GFN1-xTB (tight binding) run on SnCSi₆ (space group R3m) finished: G_VRH = 31.32 GPa, Hill-averaged Young's modulus = 84.87 GPa, elastic stiffness coefficient c11 = 142.8 GPa, elastic stiffness coefficient c12 = 67.63 GPa, elastic stiffness coefficient c13 = 74.91 GPa, elastic stiffness coefficient c33 = 160.2 GPa
PET-OMat-S (machine-learned potential) run on ordered Ta₀.₅Nb₀.₅P (space group Fmm2) finished: G_VRH = 123.0 GPa, Hill-averaged Young's modulus = 305.1 GPa, maximum zone-centre vibrational frequency of the computational cell = 393.3 cm^-1, energy relative to the ordered Pmm2 structure = 0.115 meV per atom
PET-OMAD-S (machine-learned potential) run on L12 Co₃Ta finished: G_VRH = 146.8 GPa, Hill-averaged Young's modulus = 368.2 GPa, elastic stiffness coefficient c11 = 381.2 GPa, elastic stiffness coefficient c12 = 184.2 GPa, elastic stiffness coefficient c44 = 191.8 GPa, VRH Poisson's ratio = 0.254
vdW-DF2 run on B₂NP (space group P6̄m2) finished: G_VRH = 34.42 GPa, Hill-averaged Young's modulus = 90.36 GPa, elastic stiffness coefficient c11 = 369.4 GPa, elastic stiffness coefficient c12 = 209.7 GPa, elastic stiffness coefficient c13 = -6.95 GPa
PET-OMat-S (machine-learned potential) run on Sr2FeNiO6 (space group Fm-3m) finished: G_VRH = 66.34 GPa, Hill-averaged Young's modulus = 167.9 GPa, elastic stiffness coefficient c11 = 214.8 GPa, elastic stiffness coefficient c12 = 71.86 GPa, elastic stiffness coefficient c44 = 63.12 GPa, VRH Poisson's ratio = 0.266
PET-OMAD-S (machine-learned potential) run on In₆Sb₅Bi (space group P4̄m2) finished: G_VRH = 21.40 GPa, Hill-averaged Young's modulus = 55.31 GPa, elastic stiffness coefficient c11 = 77.59 GPa, elastic stiffness coefficient c12 = 21.98 GPa, elastic stiffness coefficient c13 = 34.83 GPa, elastic stiffness coefficient c33 = 60.70 GPa
PET-MAD-S 1.6 (machine-learned potential) run on NbW₂CN₂ (space group Pm) finished: G_VRH = 138.5 GPa, Hill-averaged Young's modulus = 358.3 GPa, VRH Poisson's ratio = 0.294, isotropic aggregate V_P = 6.202 km s⁻¹, transverse wave speed c_T in a polycrystalline solid = 3.352 km s⁻¹, Debye temperature derived from elastic moduli = 497.2 K
PET-OMAD-S (machine-learned potential) run on SnGeBi₂Te₅ (space group P1), P1 configuration, 56% heteroatomic pairs finished: G_VRH = 17.51 GPa, Hill-averaged Young's modulus = 44.20 GPa, maximum zone-centre vibrational frequency of the computational cell = 152.3 cm^-1, energy relative to the ordered Cm structure = -0.204 meV per atom
MACE-MPA-0+D3(BJ) (machine-learned potential) run on marcasite-type RuAs2 (space group Pnnm) finished: G_VRH = 113.8 GPa, Hill-averaged Young's modulus = 283.3 GPa, VRH Poisson's ratio = 0.245, isotropic aggregate V_P = 6.344 km s⁻¹, transverse wave speed c_T in a polycrystalline solid = 3.687 km s⁻¹, Debye temperature derived from elastic moduli = 477.5 K
PET-OMAD-S (machine-learned potential) run on ScNbGe4 (space group F222) finished: G_VRH = 76.10 GPa, Hill-averaged Young's modulus = 186.6 GPa
SevenNet-l3i5 (machine-learned potential) run on ordered Sn₀.₅Ge₀.₅Se₀.₅Te₀.₅ (space group P4mm) finished: G_VRH = 8.68 GPa, Hill-averaged Young's modulus = 23.53 GPa, VRH Poisson's ratio = 0.355, isotropic aggregate V_P = 2.606 km s⁻¹, transverse wave speed c_T in a polycrystalline solid = 1.236 km s⁻¹, Debye temperature derived from elastic moduli = 134.6 K
PET-OMAD-S (machine-learned potential) run on Ti8Si7Ge (space group P2/m) (remark: doubtful) finished: G_VRH = 50.69 GPa, Hill-averaged Young's modulus = 134.7 GPa, VRH Poisson's ratio = 0.329, isotropic aggregate V_P = 6.479 km s⁻¹, transverse wave speed c_T in a polycrystalline solid = 3.270 km s⁻¹, Debye temperature derived from elastic moduli = 449.9 K
PET-OMat-S (machine-learned potential) run on NbScLi₄N₄ (space group P2/m) finished: G_VRH = 108.6 GPa, Hill-averaged Young's modulus = 251.6 GPa
GFN1-xTB (tight binding) run on 3R-WS2 (space group R3m) (remark: doubtful: it relaxed to a cell whose proportions differ from the given one's by over 8%) finished: G_VRH = 38.57 GPa, Hill-averaged Young's modulus = 95.88 GPa, E − E_2H = -1.12 meV per atom, VRH Poisson's ratio = 0.243 [experimental value: WS2 (P63/mmc): Young's modulus 302.4 GPa (monolayer)]
MACE-MPA-0 (machine-learned potential) run on WVN₂ (space group P3̄m1) finished: G_VRH = 162.0 GPa, Hill-averaged Young's modulus = 425.5 GPa, elastic stiffness coefficient c11 = 577.3 GPa, elastic stiffness coefficient c12 = 310.2 GPa, elastic stiffness coefficient c13 = 232.3 GPa, elastic stiffness coefficient c33 = 719.3 GPa
MACE-MPA-0 (machine-learned potential) run on Zr4CN3 (space group Pm-3m) finished: G_VRH = 156.9 GPa, Hill-averaged Young's modulus = 388.2 GPa, elastic stiffness coefficient c11 = 498.4 GPa, elastic stiffness coefficient c12 = 119.8 GPa, elastic stiffness coefficient c44 = 138.4 GPa, VRH Poisson's ratio = 0.237
SevenNet-l3i5 (machine-learned potential) run on Hf₂YLaO₇ (space group Imma) finished: G_VRH = 88.28 GPa, Hill-averaged Young's modulus = 225.1 GPa, VRH Poisson's ratio = 0.275, isotropic aggregate V_P = 6.108 km s⁻¹, transverse wave speed c_T in a polycrystalline solid = 3.404 km s⁻¹, Debye temperature derived from elastic moduli = 470.4 K
DFT-LDA run on CuAu-type In₀.₅Ga₀.₅P finished: G_VRH = 42.21 GPa, Hill-averaged Young's modulus = 107.1 GPa, elastic stiffness coefficient c11 = 140.7 GPa, elastic stiffness coefficient c12 = 31.58 GPa, elastic stiffness coefficient c13 = 57.77 GPa
MACE-MPA-0 (machine-learned potential) run on IrSnO4 (space group Cmmm) finished: G_VRH = 83.13 GPa, Hill-averaged Young's modulus = 218.3 GPa
MACE-MPA-0+D3(BJ) (machine-learned potential) run on LaSc4InN6 (space group C2/m) finished: G_VRH = 106.9 GPa, Hill-averaged Young's modulus = 266.1 GPa, VRH Poisson's ratio = 0.244, isotropic aggregate V_P = 7.442 km s⁻¹, transverse wave speed c_T in a polycrystalline solid = 4.331 km s⁻¹, Debye temperature derived from elastic moduli = 615.4 K
SevenNet-0 (machine-learned potential) run on Cd2SeTe (space group P3m1) finished: G_VRH = 9.21 GPa, Hill-averaged Young's modulus = 25.47 GPa, relative energy E_rel (reference: R3m structure) = 0.11 meV per atom
revPBE+D3 run on α-PbO2-type zinc fluoride finished: G_VRH = 23.31 GPa, Hill-averaged Young's modulus = 64.94 GPa, VRH Poisson's ratio = 0.393, isotropic aggregate V_P = 5.172 km s⁻¹, transverse wave speed c_T in a polycrystalline solid = 2.174 km s⁻¹, Debye temperature derived from elastic moduli = 323.4 K [experimental value: ZnF2 (rutile, P42/mnm): shear modulus 39.33 GPa (298 K, Hill average of single-crystal constants, ultrasonic pulse), Poisson's ratio 0.341 (298 K, Hill average of single-crystal constants, ultrasonic pulse), longitudinal speed of sound 5.737 km/s (298 K, Hill average of single-crystal constants, ultrasonic pulse), transverse speed of sound 2.82 km/s (296 K, isotropic Hill average from single-crystal elastic constants, ultrasonic pulse), Debye temperature 416.9 K (298 K, from elastic constants, Hill average of single-crystal constants)]
DFT-LDA run on ordered Sn₀.₇₅Si₀.₂₅ (space group P4̄m2) finished: G_VRH = 33.45 GPa, Hill-averaged Young's modulus = 83.17 GPa, elastic stiffness coefficient c11 = 102.6 GPa, elastic stiffness coefficient c12 = 22.20 GPa, elastic stiffness coefficient c13 = 37.36 GPa, elastic stiffness coefficient c33 = 87.28 GPa
PET-OMat-S (machine-learned potential) run on Ga₄TiBa (space group P6/mmm) finished: G_VRH = 26.07 GPa, Hill-averaged Young's modulus = 67.18 GPa, elastic stiffness coefficient c11 = 82.27 GPa, elastic stiffness coefficient c12 = 35.28 GPa, elastic stiffness coefficient c13 = 42.55 GPa, elastic stiffness coefficient c33 = 71.49 GPa
MEAM (force field) run on CoFe₂Mn (space group R3̄m) finished: G_VRH = 53.48 GPa, Hill-averaged Young's modulus = 145.7 GPa, elastic stiffness coefficient c11 = 263.6 GPa, elastic stiffness coefficient c12 = 134.5 GPa, elastic stiffness coefficient c13 = 121.8 GPa, elastic stiffness coefficient c33 = 304.7 GPa
PBE+D3(BJ) run on AlBNAs (space group P6̄m2) (remark: doubtful) finished: G_VRH = 48.85 GPa, Hill-averaged Young's modulus = 121.6 GPa, elastic stiffness coefficient c11 = 411.4 GPa, elastic stiffness coefficient c12 = 148.8 GPa, elastic stiffness coefficient c13 = 2.42 GPa, elastic stiffness coefficient c33 = 32.63 GPa
GGA-PBEsol run on ordered Mg₀.₅Zn₀.₅HfO₃ (space group R3) finished: G_VRH = 61.60 GPa, Hill-averaged Young's modulus = 163.9 GPa, elastic stiffness coefficient c11 = 296.1 GPa, elastic stiffness coefficient c12 = 150.9 GPa, elastic stiffness coefficient c13 = 90.87 GPa
GGA-PBE run on CdZnTe2 (space group P-4m2) finished: G_VRH = 17.50 GPa, Hill-averaged Young's modulus = 45.86 GPa, elastic stiffness coefficient c11 = 67.15 GPa, elastic stiffness coefficient c12 = 20.07 GPa, elastic stiffness coefficient c13 = 32.99 GPa
MACE-MPA-0 (machine-learned potential) run on PbGaGeH (space group P3m1) (remark: doubtful: it relaxed to a cell whose proportions differ from the given one's by over 8%) finished: G_VRH = 10.84 GPa, Hill-averaged Young's modulus = 28.53 GPa, elastic stiffness coefficient c11 = 76.01 GPa, elastic stiffness coefficient c12 = 34.26 GPa, elastic stiffness coefficient c13 = 26.71 GPa, elastic stiffness coefficient c33 = 17.65 GPa
PET-OMat-S (machine-learned potential) run on PdNi3Ge2Si2 (space group Pm) finished: G_VRH = 52.90 GPa, Hill-averaged Young's modulus = 141.2 GPa, VRH Poisson's ratio = 0.334, isotropic aggregate V_P = 5.368 km s⁻¹, transverse wave speed c_T in a polycrystalline solid = 2.679 km s⁻¹, Debye temperature derived from elastic moduli = 374.6 K
GGA-PBEsol run on zincblende hafnium carbide (space group F4̄3m) finished: G_VRH = 21.77 GPa, Hill-averaged Young's modulus = 62.57 GPa, elastic stiffness coefficient c11 = 171.8 GPa, elastic stiffness coefficient c12 = 163.4 GPa, elastic stiffness coefficient c44 = 54.09 GPa [experimental value: HfC (Fm-3m): shear modulus 193 GPa (polycrystal, 298 K, C/Hf 0.967, adjusted to zero porosity), Young's modulus 430 GPa]
SevenNet-l3i5 (machine-learned potential) run on Ga₂Cd₄O₇ (space group P6₃/mmc) finished: G_VRH = 12.40 GPa, Hill-averaged Young's modulus = 35.98 GPa, elastic stiffness coefficient c11 = 123.0 GPa, elastic stiffness coefficient c12 = 115.7 GPa, elastic stiffness coefficient c13 = 103.6 GPa, elastic stiffness coefficient c33 = 236.1 GPa